First-principles data

Hf1 S6 Se2 Sn3, 2D slab | GGA-PBEsol (remark: doubtful: the cell and its end members may not have kept one structure) | E_mix (reference: HfSn3Se8 and HfSn3S8 sheets of the same type) 7.242 meV per atom